Calculated properties

Compound, Space group, System, Functional, Remark, Result
"bare α-quartz SiO2(0001), closed by siloxane bridges", -, "C atom (in C3H8N; bonded to 3 H and C) of the adsorbed product of the step Hf(NEtMe)4 → Hf(NEtMe)3* + NEtMe*, coverage 0.70 per nm²", r2SCAN ΔSCF on r2SCAN+rVV10 geometries, not checked against measurements; the product may have lower forms, core-level C 1s binding-energy shift (relative to C bonded to 3 H and C in gaseous Hf(NEtMe)4) 0.78 eV; initial-state part of the C 1s shift (relative to C bonded to 3 H and C in gaseous Hf(NEtMe)4) 1.43 eV; final-state (screening) part of the C 1s shift (relative to C bonded to 3 H and C in gaseous Hf(NEtMe)4) -0.65 eV
gas-phase ion-pair formation e⁻ + AlCl2(Me-amd) → AlCl2⁻ + Me-amd⁺ (rearranged) + e⁻, -, "Me-amd: N,N'-dimethylacetamidinato", CCSD(T)//ωB97X-D3(BJ), not checked against measurements, thermochemical threshold energy at 0 K 11.28 eV
amorphous Ga2O3, -, "O atom (bonded to 3 Ga; 2.45 Å from the defect) (the higher in coupling of 2 such) at an O vacancy holding two H (charge 0; as two H on metals; the missing O was bonded to 3 Ga; nearest metals Ga at 1.9 Å, Ga at 2.2 Å, Ga at 2.6 Å, Ga at 2.7 Å and Ga at 2.9 Å)", HSE06 on r2SCAN geometries, such values missed their lab check; a learned potential made the glass, quadrupole coupling C_Q of ¹⁷O 6.12 MHz
surface step SiI3OC(CH3)(CHC(CH3)(O))* → acac* + SiI3* on the Co/Si-terminated CoSi2(110) surface, -, acac: acetylacetonate, harmonic transition-state theory on optB88-vdW//rev-vdW-DF2, "the same calculation in rev-vdW-DF2 missed its lab check on barriers; a lower, chelated state may have been missed; a lower path, on which other bonds change too, may exist", log10 of the forward rate constant in s⁻¹ (200 °C) 7.8; log10 of the forward rate constant in s⁻¹ (300 °C) 8.7; log10 of the forward rate constant in s⁻¹ (400 °C) 9.4
pair of neutral Ti and Bi atoms in vacuum, -, "lowest electronic state found, head-on collision, by centre-of-mass energy", scalar-relativistic CCSD(T), "not checked against measurements; lacks spin-orbit coupling, which matters here; a point of its curve is missing", distance of closest approach (at 3 eV) 1.940 Å; distance of closest approach (at 10 eV) 1.731 Å
the reaction SiHCl3* → SiCl3* + H* on Si-terminated C54-TiSi2(111) precovered with 3.7 N(CH3)2 per nm², -, 1.36 nm² cell, rev-vdW-DF2, "the barrier may be too high, as the path starts above the reactants' lowest state; the layer rearranges into a higher form than its reference, and a lower one may exist; DFT didn't follow the whole path", Si-H distance in the transition state (breaking bond) 1.52 Å; magnitude of the transition state's imaginary frequency (rigid slab) 45 cm-1; net Bader charge on the adsorbate in the transition state -0.17 e; zero-point correction to the forward barrier -0.03 eV
N2 adsorbed on θ-TaN(0001) terminated by a complete layer of NH at the sites of the next N, -, "coverage 1.12 per nm², intact", r2SCAN+rVV10, an idealized termination, deformation energy of the surface 0.00 eV; deformation energy of the adsorbate 0.00 eV; interaction energy of the deformed adsorbate and surface -0.12 eV; nonlocal dispersion term of the adsorption energy -0.09 eV; zero-point energy change on adsorption 0.01 eV; highest harmonic wavenumber of the adsorbate 2405 cm-1
amorphous In-Ga oxide (In:Ga = 1:5), -, "O atom (bonded to 3 Ga; 3.18 Å from the defect) at an O vacancy (charge 0; the missing O was bonded to 3 Ga; nearest metals Ga at 1.4 Å, Ga at 1.7 Å, Ga at 2.1 Å, Ga at 3.1 Å and Ga at 3.6 Å)", HSE06 on r2SCAN geometries, such values missed their lab check; a learned potential made the glass, quadrupole coupling C_Q of ¹⁷O 2.70 MHz
corundum (Al₂O₃), -, "substitutional Bi on the Al site, charge -1, spin 1/2, about C3 symmetry, nucleus: O with 3 Al at 1.80 to 1.91 Å, 2.6 Å from the atom with the most spin, mean of 3 alike", HSE, -, net p spin on the atom (in its PAW sphere) 0.032 electrons
diamond-cubic Ge, Fd-3m, "Bi on Ge's site next to C on Ge's site, at the measured lattice, charge 0, spin 1/2, about C3v symmetry, nucleus: Ge with 4 Ge at 2.44 to 2.46 Å, 3.65 Å from the atom with the most spin, mean of 3 alike", HSE, the isotropic part lacks core polarization, isotropic ⁷³Ge hyperfine coupling a -7.70 MHz; axial ⁷³Ge hyperfine coupling b (A∥ = a + 2b) -0.50 MHz
amorphous HfO2 with 6.7 F per nm², -, "O atom (bonded to 2 H, and to Hf of the surface; donating an H bond to F) of intact adsorbed H2O, coverage 0.84 per nm²", HSE06 ΔSCF on r2SCAN+rVV10 geometries, "its lab check passed, but had no case like this; one small patch, and a learned potential made the glass; the surface is metastable, as it has a lower form; a bond of the surface opens", "core-level O 1s binding energy (from the vacuum level of the adsorbate-free surface, calibrated to one measured line) 540.12 eV; core-level O 1s binding-energy shift (relative to the substrate's own line) 4.49 eV"
H interstitial near the SiO2/Si(001) interface (model 2), -, "1.2 Å into the Si from interface 1, bonded to 2 Si at charge +1, bonded to 1 O at charge -1", HSE, one site in one model; this method missed its lab check; includes rebonding, vertical level above valence band of Si (charge +1 to 0) 0.97 eV; relaxation energy after the vertical transition (charge +1 to 0) 0.42 eV; vertical level above valence band of Si (charge 0 to +1) -0.07 eV; relaxation energy after the vertical transition (charge 0 to +1) 0.63 eV; mass-weighted displacement ΔQ between the charge states (+1/0) 2.9 amu^½ Å